Simulation summary

* Ti4Mo3 (space group C2/m), (110) surface, 8.0 Å film: EAM (force field) surface energy 1.80 J/m2
* HgZnSTe (space group P-4m2): SevenNet-0 (machine-learned potential) formation energy -0.35 eV/atom
* orthorhombic RuUB4(010) surface (space group Cmmm), 14.0-Å-thick slab: HISS density of states within about 0.2 eV of the Fermi level 0.198 states/eV per atom
* Ti6Ru5Ir (space group Immm), (001) surface, 12.9 Å film: HISS theoretical band gap 0.00 eV
* orthorhombic AlGaScN3 (space group Cmc2_1), neutral Ga_Sc, 24-atom cell, chemical potentials of the pure elements: HSE (remark: doubtful: it includes the strain energy of another functional's geometry) formation energy 2.71 eV
* ScPdCuNi3 (space group R3m): optPBE-vdW formation energy -0.39 eV/atom
* β-Nb2C (space group P-31m), B_C (site 1 of 2), 16.7% B doping: r²SCAN lattice constant a 5.452 Å, lattice constant c 4.977 Å, mean distance from the doped site to its 6 nearest neighbours 2.258 Å, change in volume per atom 1.375 %
* trigonal TiSi3TaC5 (space group P3m1), W_Ta, 1/4 substitution: r²SCAN lattice constant a 3.175 Å, lattice constant c 13.29 Å, mean distance from the doped site to its 4 nearest neighbours 2.000 Å, change in volume per atom -0.593 %
* Hf5S8Se2 (space group P3m1), neutral S vacancy (site 2 of 8), 45-atom cell, from the pure elements: r2SCAN+D3(BJ) formation energy 4.56 eV
* rhombohedral Cu3TeS3F (space group R3m), neutral V_S, supercell size: 32 atoms: GGA-PBEsol theoretical widest gap near the Fermi level 0.352 eV, theoretical gap between filled and empty levels 0.352 eV
* Lu2MnSe4 (space group Fd-3m): r²SCAN largest spin moment on one atom 4.486 μB
* Ti4GeC2S (space group Amm2): GGA-PBEsol volume 12.6 Å³/atom